DFT results

compound	space group	functional	ε2^inter(0.5 eV)	ε2^inter(0.75 eV)	ε2^inter(1 eV)	ε2^inter(1.25 eV)	ε2^inter(1.5 eV)	ε2^inter(2 eV)
Ni4Rh	No. 87	r2SCAN meta-GGA	96	57	54	45	38	26